Calculated properties

Calculations on the reaction O-Zr(C5H5)(NMe2)2* + H2O → O-Zr(C5H5)(NMe2)(OH)* + HNMe2 (co-reactant's ligand exchange; following O-H* + ZrCp(NMe2)3 → O-Zr(C5H5)(NMe2)2* + HNMe2; the grafted Zr is bonded to two O of the surface) on hydroxylated monoclinic HfO2(-111) with 2.3×10¹⁴ cm⁻² terminal and 2.3×10¹⁴ cm⁻² bridging OH groups (surface cell area 1.31 nm²) with RPBE//r²SCAN+rVV10 (remark: r2SCAN+rVV10 missed its lab check on barriers; a higher saddle may lie on the way; the barrier may be largely the molecule's release from another site) yield an activation energy from the adsorbed state of 1.96 eV, a transition state energy with respect to the isolated reactants of 1.37 eV and an E_a,rev (from adsorbed products) of 0.94 eV.

Calculations on interstitial P in 4H-SiC (P63mc) (4H polytype, charge +1) with PBEsol (partly with r²SCAN force constants) + T-matrix (remark: not checked against measurements; the defect's scattering is probably a little low; a charged defect's resonance can depend on the cell's size; from a small supercell, whose images affect the defect strongly) yield a lowest resonance frequency of phonon scattering from scattering phase shifts, sharp and broad resonances alike of 4.9 THz.

With DLPNO-CCSD(T)/CBS//B3LYP-D4 plus ωB97M-V/SMD solvation, we obtain for aq. HO2⁻ oxidation of SiF3-SiH2F (Si-Si bond, Si cluster model) (3 more waters included explicitly, 1 mol dm⁻³ etchant, oxidation proceeds stepwise) (remark: this method missed its lab check; the change with temperature is unreliable) a log10 of the per-bond transition state theory rate in s⁻¹ at 80 °C in 1 M etchant of 4.9.

Calculations on Li_Ga-P_N in GaN (gallium nitride) (charge +1, spin 1/2, about C1 symmetry, nucleus: P with 1 N at 1.75 Å, 1 Li at 2.28 Å and 2 Ga at 2.32 to 2.33 Å, part of the defect and with the most spin) with HSE06 hybrid DFT (remark: this charge is never the stable one; the isotropic part lacks core polarization) yield an isotropic ³¹P hyperfine coupling constant of 299 MHz and a dipolar ³¹P hyperfine coupling T (A∥ = A_iso + 2T) of 189 MHz.

With RPBE on r²SCAN geometries, we obtain for manganese diffusion by exchange with a vacancy in TaB2 (tantalum diboride) (P6/mmm, no. 191) (substitutional on the Ta site, paired with V_Ta) a transition-state manganese magnetic moment of 1.77 μB.

With rev-vdW-DF2, we obtain for the band of the rock of CH3 bonded to C (mixed with the skeletal bend at Al bonded to C and three O; the 4th highest in wavenumber of 4 such; one mode per cell) at the reacting site before the step O-AlMe(OiPr)* + H2O → O-Al(OH)(OiPr)* + CH4 (earlier: AlMe2(OiPr) monomer binds at O-H and loses Me as CH4) on a-InGaZnO4 with 6.9 surface OH sites per nm² (1.2 nm² supercell) (remark: such values missed their lab check in r2SCAN+rVV10; one small patch, and a learned potential made the glass) a harmonic vibrational wavenumber ν̃ of 436 cm⁻¹.

With r²SCAN+rVV10, we obtain for the band of the umbrella of CH3 bonded to N (6 modes per cell) at the reacting site after the step O-H* + Hf(NMe2)4 → O-Hf(NMe2)3* + HNMe2 on Si0.5Ge0.5(100) with each dimer bearing OH at its Si end and H at its Ge end, on alternating sides from dimer to dimer along the row (1.2 nm² supercell) (remark: one random arrangement of the alloy; the product may have lower forms) an intensity-weighted average harmonic wavenumber of 1450 cm⁻¹ and a harmonic freq. (deuterated, H → D) of 1100 cm⁻¹.

With HSE06+D3(BJ), we obtain for an S vacancy in the near-interface region of amorphous Al2O3 on a single MoS2 layer (1.5 Å into monolayer MoS2 from interface 1, site bonded to 3 Mo) (remark: one site in one model; this method missed its lab check) a CTL (+1/0) referenced to the VBM of single-layer MoS2 of 0.11 eV, an ε(+1/0) below the CBM of monolayer MoS2 of 2.01 eV, a (+1/0) charge transition level above the a-Al2O3 VBM of 0.65 eV and an energy from the +1/0 transition level up to the amorphous Al2O3 CBM of 4.79 eV.